Simulation summary

tetragonal La₂NbAsO₈ in I4̄m2 ((100) biaxial strain, ε = -1%) was studied in DFT (PBEsol), where its static dielectric constant κ equals 11.4. Within DFT (r2SCAN), NaAlAsH in P63mc (at 6 GPa) is found to have a static dielectric constant κ of 8.7. Within hybrid DFT (HSE06), monoclinic Cu₂CdGeSeSTe₂ in Cm is found to have a Cu₂CdGeSe₂Te₂–Cu₂CdGeS₂Te₂ mixing energy (Fmm2 endmembers as reference) of -1.464 meV per atom. monoclinic Al₅Sb₂As₃ in Cm was studied in DFT (PBEsol), where its electron band mass equals 0.33 mₑ. Within DFT (PBEsol), Zr5Zn in P-62m (+2.25% shear strain between [1-100] and [11-20]) is found to have a mean density of states in a window of roughly ±0.2 eV centred on E_F of 0.976 states/eV per atom, an elastic strain energy of 1.540 meV per atom and a shear stress of 1.018 GPa. Within RPA@r2SCAN, tetragonal Zr₄PdAg intermetallic in I422 is found to have a formation enthalpy of -0.21 eV per atom. Within DFT (PBEsol), orthorhombic CsInBr₃ (cesium indium bromide) in Imm2 is found to have a cell volume per atom of 43.3 Å³ per atom. Within SevenNet-l3i5 (machine-learned potential), tetragonal Ti₂W₂CN in I4̄m2 is found to have a G_H of 81.58 GPa, an E_Hill of 214.7 GPa, a stiffness matrix element C11 of 416.9 GPa, a stiffness matrix element C12 of 144.2 GPa, a stiffness matrix element C13 of 117.4 GPa and a stiffness matrix element C33 of 235.7 GPa.